Computed values

rVV10 gives Bi substituting for Ge (site 3 of 3) in Sn2Ge3Te5 [R3m] (16.7% Bi) a theoretical energy gap between occupied and unoccupied states of 0.000 eV.

DFT-PBEsol gives a neutral Vac_{Rh} center (site 1 of 2) in monoclinic Rh₃PtTe₈ (rhodium platinum telluride) [#12] (36-atom supercell) a near-Fermi-level density of states (DOS, window half-width ≈ 0.4 eV) of 0.455 states/eV per atom.

PET-OMat-S+D3(BJ) (machine-learned potential) gives a 2D sheet of monoclinic MoReS₄ (molybdenum rhenium sulfide) [#6] (thickness of 2 layers) a cleavage energy E_cl of 0.50 J m-2.

MACE-MPA-0 (machine-learned potential) predicts that a neutral Oᵢ center in hexagonal Pd₆Cu₂Ge (palladium copper germanide) [#189] (27-atom cell, μ_i = μ_i(pure element)) (remark: doubtful) has a ΔE_f of 0.16 eV.

OFR2 gives monoclinic Ca₄Au₅Si₃ (calcium gold silicide) [#8] a near-Fermi-level density of states (DOS, window half-width ≈ 0.4 eV) of 0.333 states/eV per atom.

r²SCAN+SOC gives a neutral Ru_{Al} center (site 1 of 2) in monoclinic Ti-Ru-Al compound Ti₅Ru₈Al₃ [#10] (32-atom cell, μ_i = μ_i(pure element)) (remark: doubtful: it includes the strain energy of another functional's geometry) a ΔE_f of 2.51 eV.

r²SCAN+SOC gives an Au_{Ag} center in cubic Ca-Ag-In compound Ca₂AgIn [#225] (1 of 8 replaced) (remark: doubtful: it includes the strain energy of another functional's geometry) a substitutional energy of -0.89 eV.

DFT-PBEsol predicts that the (100) facet of tetragonal Cd₄SnSe₅ (cadmium tin selenide) [#139] (8.1 Å thick layer) has a theoretical electronic band gap of 0.97 eV.

DFT-PBEsol gives the (010) facet of monoclinic Ca₂AlGeAs [#11] (4.2 Å thick layer) a VBM depth below vacuum of 3.43 eV.

DFT-HSE06 predicts that a Cd_{Ag} center in tetragonal Au-Ag-Sn compound Au₂AgSn [#123] (1 of 8 replaced) has a substitutional energy of -0.19 eV.

DFT-r2SCAN predicts that a Zn_{Si} center in hexagonal Co₃Si (cobalt silicide) [#194] (1 of 6 replaced) (remark: doubtful: the cells may be in different spin or electronic states, so their differences needn't come from the stated change) has a near-Fermi-level density of states (DOS, window half-width ≈ 0.4 eV) of 0.945 states/eV per atom.

DFT-r2SCAN gives a F_{O} center (next to 3 Co and 1 Cu) in monoclinic Cu₂CoCrO₄ (copper cobalt chromium oxide) [#12] (1 of 16 replaced) a total spin moment m_s of the cell of 9 μ_B and a largest local spin magnetic moment μ_spin of 2.658 μ_B.

DFT-PBEsol predicts that ZnCuAl4O8 [F-43m] has a mean atomic volume of 9.5 Å3/atom.

DFT-PBEsol predicts that orthorhombic Ti-W-Mo-Co compound TiWMoCo₅ [#38] has a mean atomic volume of 11.9 Å3/atom.

DFT-r2SCAN predicts that Fe2IrAl3 [P4/mmm] (remark: doubtful: the run may have ended in a false, metastable or unconverged electronic or spin state) has a lowest ω_opt(Γ) (< 0 if imaginary) of -421.7 cm-1.

DFT-PBEsol gives monoclinic MgCd₃ZnS₃Se₂ [#8] an E_form of -0.77 eV per atom.

BLYP gives MoN [P63/mmc] a near-Fermi-level density of states (DOS, window half-width ≈ 0.4 eV) of 0.449 states/eV per atom.

N12 predicts that tetragonal MoSn₂O₆ (molybdenum tin oxide) [#136] (remark: doubtful: the moment doesn't fit the electron count, so bands are partly filled on this k-mesh) has a largest local spin magnetic moment μ_spin of 1.351 μ_B.

DD-PBE0 gives InGa7P8 [I-4m2] a theoretical largest energy gap near the Fermi level of 2.002 eV and a theoretical energy gap between occupied and unoccupied states of 2.002 eV.

DFT-PBEsol predicts that Y3SnC [R-3m] has a near-Fermi-level density of states (DOS, window half-width ≈ 0.4 eV) of 0.412 states/eV per atom.

DFT-r2SCAN predicts that the (110) facet of β-SrHN (10.4 Å thick layer) has a γ_surf of 0.57 J m-2.

DFT-r2SCAN predicts that the (001) facet of tetragonal TaTi₂O₆ (tantalum titanium oxide) [#136] (8.9 Å thick layer) has a VBM depth below vacuum of 3.87 eV.

DFT-r2SCAN predicts that monoclinic CoTeBr [#12] (remark: doubtful) has an effective mass of electrons of 0.60 mₑ.

DFT-r2SCAN predicts that rhombohedral Nb-Ru compound Nb₄Ru [#166] has a density ρ of 9.264 g cm⁻³, a ⟨d_NN⟩ of 2.759 Å, a cell length a of 4.588 Å, a cell parameter along the c axis of 13.94 Å and a mean separation ⟨d⟩ between niobium and its 4 closest neighbors of 2.782 Å.

DFT-PBEsol gives an In_{Ir} center in tetragonal Ir-Ni compound IrNi₃ [#123] (1 of 8 replaced) a substitutional energy of 0.13 eV.

DFT-PBEsol predicts that the (001) facet of LuAlO₃ perovskite (5.1 Å thick layer) has a γ_surf of 1.57 J m-2.

DFT-HSE06 predicts that a Li_{Sn} center in trigonal SnB₂O₃F₂ [#157] (1 of 8 replaced) (remark: doubtful: it includes the strain energy of another functional's geometry) has a substitutional energy of 0.32 eV.

DFT-HSE06 gives monoclinic Sn₃Ge₄Se₂Te₅ [#8] a theoretical largest energy gap near the Fermi level of 0.303 eV and a theoretical energy gap between occupied and unoccupied states of 0.303 eV.

DFT-HSE06 gives the (010) facet of OII-HfO₂ (9.9 Å thick layer) a VBM depth below vacuum of 8.49 eV.

HSEsol gives a Pb_{In} center in D019 Ni₃In (1 of 6 replaced) (remark: doubtful) a total spin moment m_s of the cell of 9.296 μ_B.

DFT-HSE06 predicts that the (010) facet of orthorhombic Ta-Nb compound TaNb₂ [#65] (13.9 Å thick layer) has a vacuum work function of 4.77 eV.

Hartree-Fock predicts that an As_{O} center (4-fold site) in A-type Y₂O₃ (x_As = 11.1%) has a total spin moment m_s of the cell of 1 μ_B and a largest local spin magnetic moment μ_spin of 0.395 μ_B.